Calculated properties

We ran r2SCAN on V substituting for Ti in TiIr2Ga [P4/mmm] (1 in 8) and found that its substitution energy is 1.4 eV. We ran r2SCAN on Al_{Zn} in Cu4Zn3 [R-3] (16.7% Al) and found that its lattice constant a is 10.87 Å, its lattice constant c is 5.061 Å, its mean distance from the doped site to its 8 nearest neighbours is 2.532 Å and its change in volume per atom is 0.434 %. We ran r²SCAN+SOC on a neutral Nb vacancy (site 4 of 5) in TaNb14Mo [P4/mmm] (32-atom cell) and found that its density of states within about 0.4 eV of the Fermi level is 1.184 states/eV per atom. We ran r2SCAN on Hf_{V}^{0} in HfVO4 [P2/c] (24-atom cell) and found that its calculated widest gap near the Fermi level is 1.599 eV and its calculated gap between filled and empty levels is 0.509 eV.